Simulation summary

## MnCr2RuO8 (space group Cmmm)
r²SCAN+U results
shear modulus: 112 GPa
Young's modulus: 288 GPa
Poisson ratio: 0.29
density: 5.49 g/cm³
hydrostatic bulk modulus: 227 GPa
universal anisotropy index: 2.2

## ScFe4In (space group F-43m)
r2SCAN results
log moment slope with log volume: 0.87
hydrostatic bulk modulus: 109 GPa

## RbIn2Sn2Cl7 (space group Imm2)
r²SCAN+rVV10 shifted to the HSE06 gap results
refractive index at 589 nm (along a): 2.44
refractive index at 589 nm (along b): 2.38
refractive index at 589 nm (along c): 2.40

## KSr4(BO3)3 (space group Ama2)
r2SCAN results
electron mass (along b): 0.47 m_e
electron mass (along a): 0.50 m_e
electron mass (along c): 0.59 m_e

## Pd₅Au₇ (space group C2/m, No. 12)
r2SCAN results
electrons per atom (filled shells, Pd 4d): 9.4
band centre from the Fermi level (filled shells, Pd 4d): -1.97 eV
electrons per atom (filled shells, Au 5d): 9.7
band centre from the Fermi level (filled shells, Au 5d): -3.94 eV

## AuPSe (space group Pca2₁, No. 29)
r²SCAN+rVV10 results
elastic constant (C11): 35.2 GPa
elastic constant (C12): 23.8 GPa
elastic constant (C13): 32.1 GPa
elastic constant (C22): 183 GPa
elastic constant (C23): 26.6 GPa
elastic constant (C33): 157 GPa

## KAg₂CuSe₂ (space group C2/m, No. 12)
r2SCAN results
r2SCAN gap without the coupling: 0.08 eV

## Y2Ta3Si4 (space group P21/c)
r2SCAN results
electrons per atom (filled shells, Y 4d): 2.4
band centre from the Fermi level (filled shells, Y 4d): -2.46 eV
electrons per atom (filled shells, Ta 5d): 4.2
band centre from the Fermi level (filled shells, Ta 5d): -2.30 eV
electrons per atom (filled shells, Si 3p): 2.9
band centre from the Fermi level (filled shells, Si 3p): -3.27 eV

## RbInSnCl₄ (space group I4mm, No. 107)
r²SCAN+rVV10 results
electron mass (in the ab plane): 0.24 m_e

## Ag₂CdSnS₄ (space group Pmn2₁, No. 31)
r²SCAN+rVV10 results
electrons per atom (filled shells, Sn 5p): 2.0
electrons per atom (filled shells, S 3p): 4.9
band centre from the valence band top (filled shells, S 3p): -3.06 eV

## Heusler ScNi₂In
r2SCAN results
elastic constant (C11): 183 GPa
elastic constant (C12): 108 GPa
elastic constant (C44): 80.6 GPa

## Rb4Np3PuS8 (space group R-3m)
r²SCAN+rVV10 results
effective density of valence states at 300 K: 1.3e+20 per cm³
distance to the next valence band of its spin: 0.08 eV
distance to the valence top of the other spin: 0.19 eV

## Ca₃Al₂As₄ (space group Pnnm, No. 58)
HSE06 results
calculated least direct gap: 1.46 eV
calculated band gap with spin-orbit coupling: 1.39 eV

## FrCuPuS3 (space group Cmcm)
r²SCAN+rVV10 results
electron mass (along a): 4.0 m_e
electron mass (along c): 7.1 m_e

## NaGdO₂ (space group I4₁/amd, No. 141)
r2SCAN results
bulk modulus: 100 GPa

## K₂Na₂HgP₂ (space group R3̄m, No. 166)
r²SCAN+rVV10 results
field gradient Vzz (K): 0.64 ×10²¹ V/m²
field gradient's asymmetry (K): 0.00
quadrupole coupling size (K): 0.927 MHz
highest NQR line (K): 0.464 MHz
field gradient Vzz (Na): 1.58 ×10²¹ V/m²
field gradient's asymmetry (Na): 0.00

## CoPd3Al6 (space group P3m1)
r2SCAN results
plasma frequency: 5.28 eV
rms Fermi velocity: 7.29 ×10⁵ m/s
resistivity times mean free path: 13.2 ×10⁻¹⁶ Ω m²
lowest plasma frequency: 4.11 eV
highest plasma frequency: 5.78 eV
resistivity times mean free path along best axis: 10.9 ×10⁻¹⁶ Ω m²

## Ca₂AlSi₂ (space group Immm, No. 71)
r2SCAN results
interband ε2 (3 eV): 13
interband ε2 (5 eV): 6.5

## AuAsTe₂ (space group P4/mmm, No. 123)
r²SCAN+rVV10 results
mean interband ε2 from 800 to 2500 nm: 47

## ZrTaGaC (space group P6̄m2, No. 187)
r2SCAN results
permittivity at 633 nm (ε1): 4.2
permittivity at 633 nm (ε2): 18

## Zr₄In₂CP (space group P3̄m1, No. 164)
r2SCAN results
unscreened plasma energy of free electrons: 3.00 eV
least unscreened plasma energy over polarisations: 2.03 eV
lowest plasmon: 16.26 eV
sunlight absorbed by an opaque piece: 47 %
daylight through a 10 nm film: 24 %
width of hyperbolic range: 0.00 eV

## Na₆ZnF₈ (space group Fm3̄m, No. 225)
r2SCAN results
shear modulus: 30.0 GPa
Young's modulus: 74.6 GPa
Poisson ratio: 0.24
density: 3.07 g/cm³
hydrostatic bulk modulus: 48.3 GPa
universal anisotropy index: 0.14

## Ti₄MoC₄N (space group R3̄m, No. 166)
r2SCAN results
reflectance (450 nm): 42 %
reflectance (550 nm): 37 %
reflectance (633 nm): 37 %
reflectance (650 nm): 37 %

## Sr₂Ag₃Zn₅ (space group Ibam, No. 72)
r2SCAN results
colour CIELAB (L*): 91
colour CIELAB (a*): -1
colour CIELAB (b*): 3
colour CIELAB (C*): 4